Calculations on FePt₅ in C2/m, no. 12 with PET-OMat-S (machine-learned potential) yield a Hill shear modulus of 69.47 GPa, a Young's modulus E in the Hill approximation of 183.0 GPa, a Hill-averaged Poisson ratio of 0.317, a polycrystalline longitudinal elastic wave velocity v_l of 3.710 km/s, a speed of sound (shear waves, polycrystal) of 1.920 km/s and a Debye characteristic temperature from elastic data of 258.6 K. Calculations on NiAgB₂Br₈ in P3̄m1, no. 164 with PBEsol+DMFT yield a largest paramagnetic-state d-shell local moment at long times of 0.971 Bohr magnetons and a maximum equal-time d-shell moment of 1.018 Bohr magnetons. With DFT (r2SCAN), we obtain for Li₂CuBiS₄ in Pc, no. 7 (remark: doubtful: the gap is so narrow that the bands may be inverted) an average electron effective mass of 0.18 m_0. With DFT (LDA), we obtain for Al₄B₂As₅Sb in P3m1, no. 156 (using the Ga₄B₂As₅Sb cell parameters) a theoretical bandgap of 0.00 eV. With DFT-PBEsol, we obtain for RuFeP₄ in P2/m, no. 10 a Hill shear modulus of 154.4 GPa, a Young's modulus E in the Hill approximation of 369.2 GPa, a Hill-averaged Poisson ratio of 0.196, a polycrystalline longitudinal elastic wave velocity v_l of 8.363 km/s and a speed of sound (shear waves, polycrystal) of 5.144 km/s. Calculations on C₁₄H₁₄N₄O₄ in P1̄, no. 2 with r2SCAN+D3(BJ) yield an E_form of -0.26 eV/atom. With DFT (r2SCAN), we obtain for AuAsSe in P2₁/m, no. 11 (at 3 GPa) a unit-cell edge length a of 3.930 Å, a b lattice parameter of 3.726 Å, a length of lattice vector c of 8.152 Å, a ρ of 9.768 g/cm3, a mean nearest-neighbour (NN) spacing of 2.552 Å and a volumetric change of -4.626 %. With DFT-PBEsol, we obtain for Cs2SrZn2S4 in C2/m (remark: doubtful) a hole effective mass (harmonic mean over directions) of 0.814 m_0. Calculations on Bi₄As₂Se₃ in P3̄m1, no. 164 (-1.5% [11̄00] uniaxial strain) with r2SCAN+D3(BJ) yield a volume of 27.8 Å^3/atom. With hybrid DFT (HSE06), we obtain for Sr₂AgAuO₄ in C2/m, no. 12 an E_form of -1.54 eV/atom. Calculations on LaY4 in R-3m with DFT-PBEsol yield a min. optical phonon freq. at Γ (imag. as negative) of 37.63 cm-1. With HSEsol, we obtain for VFeGa in I4mm, no. 107 a min. optical phonon freq. at Γ (imag. as negative) of 179.1 cm-1.